Simulation summary

According to r²SCAN+rVV10, C12H11ClN2O3 (P21, No. 4) has an occupation n_2p per C atom of 2.7, a C 2p-band center vs. VBM (occupied states) of -5.29 eV, an occupation n_1s per H atom of 0.6, a H 1s-band center vs. VBM (occupied states) of -6.78 eV, an occupation n_2p per O atom of 4.6 and an O 2p-band center vs. VBM (occupied states) of -4.38 eV.